Calculated properties

At the r²SCAN shifted to the HSE06 gap level, α-Zn2P2O7 shows a refractive index at long wavelengths of 1.68, an electronic permittivity of 2.81, a refractive index at 589 nm of 1.69, a birefringence at long wavelengths of 0.035, a birefringence at 589 nm of 0.036 and a Abbe number of 76.
According to r²SCAN+rVV10, RbGeBr2Cl (P4/mmm, #123) has an electrons per atom (filled shells, Rb 4p) of 6.0, a band centre from the valence band top (filled shells, Rb 4p) of -11.87 eV, an electrons per atom (filled shells, Ge 4s) of 1.9, a band centre from the valence band top (filled shells, Ge 4s) of -7.69 eV, an electrons per atom (filled shells, Ge 4p) of 1.7 and an electrons per atom (filled shells, Br 4p) of 5.4.
According to r²SCAN+rVV10, CuY4At5 (C2/m, #12) has a formation energy of -1.0 eV/atom.
According to DFT (r2SCAN), Ca8In2Bi (Immm) has a states at the Fermi level per eV per atom of its element (Ca 3d) of 0.47, a states at the Fermi level per eV per atom of its element (In 5s) of 0.019, a states at the Fermi level per eV per atom of its element (In 5p) of 0.17, a states at the Fermi level per eV per atom of its element (Bi 6s) of 0.029 and a states at the Fermi level per eV per atom of its element (Bi 6p) of 0.071.
According to r²SCAN+U+rVV10, VCrRbI6 (P312, #149) has an electrons per atom (filled shells, Rb 4p) of 6.0, a band centre from the valence band top (filled shells, Rb 4p) of -10.85 eV, an electrons per atom (filled shells, Cr 3d) of 4.7, a band centre from the valence band top (filled shells, Cr 3d) of -2.84 eV, an electrons per atom (filled shells, V 3d) of 3.7 and a band centre from the valence band top (filled shells, V 3d) of -0.81 eV.
At the DFT (r2SCAN) level, BaO2 (Pnma) shows a mean Bader charge (Ba) of 1.59 e and a mean Bader charge (O) of -0.80 e.
According to r²SCAN + spin-orbit coupling, ZnCaAsBr (R-3m, #166) has a valence spin splitting of 0.00 meV, a valence spin splitting coefficient α of 0.00 eV Å, a conduction spin splitting of 0.00 meV and a conduction spin splitting coefficient α of 0.00 eV Å.
At the r²SCAN+rVV10 level, AuYBaTeSe2 (Cmcm, #63) shows a volume of 29 Å³/atom.
At the DFT (r2SCAN) level, La3Ag (Imm2) shows a unscreened plasma energy of free electrons of 2.66 eV, a least unscreened plasma energy over polarisations of 2.56 eV, a lowest plasmon of 10.01 eV, a plasmonic quality −ε1/ε2 at 633 nm of 0.79, a sunlight absorbed by an opaque piece of 30 % and a daylight through a 10 nm film of 25 %.
According to DFT (r2SCAN), Ti5CN4 (Immm, #71) has a wavelength (dip in reflectance) of 520 nm and a reflectance (dip in reflectance) of 21 %.
According to DFT (r2SCAN), YNi2Ga3 (P6/mmm) has a field gradient Vzz (Ga) of -7.79 ×10²¹ V/m², a field gradient's asymmetry (Ga) of 0.20, a quadrupole coupling size (Ga) of 32.2 MHz and a highest NQR line (Ga) of 16.2 MHz.
According to DFT (r2SCAN), AlZn (Cm, #8) has a formation energy of 0.0 eV/atom.
At the r²SCAN+rVV10 level, IrLa3Sb (Pnma, #62) shows a states at the Fermi level per eV per atom of its element (La 5d) of 0.97, a states at the Fermi level per eV per atom of its element (La 4f) of 0.098, a states at the Fermi level per eV per atom of its element (Ir 5d) of 0.14, a states at the Fermi level per eV per atom of its element (Sb 5s) of 0.012 and a states at the Fermi level per eV per atom of its element (Sb 5p) of 0.14.
According to DFT (r2SCAN), Sn6Ir4Mg (I-42m, #121) has a field gradient Vzz (Mg) of 1.75 ×10²¹ V/m², a field gradient's asymmetry (Mg) of 0.00, a quadrupole coupling size (Mg) of 8.44 MHz and a highest NQR line (Mg) of 2.53 MHz.
At the DFT (r2SCAN) level, Ta5Co8 (R-3m) shows a largest spin moment within a sphere of 1.78 μB.
According to DFT (r2SCAN), PbTlI3 (Cmcm, #63) has a r2SCAN gap without the coupling of 2.48 eV. Experimentally, PbTlI3 (Cmcm) has a band gap of 2.3 eV.